formula & symmetry & method & remark & largest spin moment on one atom [μB] \\
\hline
MgMn2O4 & I41/a & LAK & not the ground state & 3.743 \\